Simulation summary

## amorphous HfO2 surface at a coverage of 6.7 OH per nm², N atom (bonded to 2 C) of intact adsorbed 1,2,4-triazole, 0.84 nm⁻² coverage
r2SCAN on r2SCAN+rVV10 geometries results
remark: one small patch, and a learned potential made the glass
ground-state partial charge on N from Bader analysis: -1.26 e
final-state Bader charge of N, including the core-hole charge: -1.12 e
adsorbate Bader electron gain in the core-hole state (overstates charge transfer): 0.14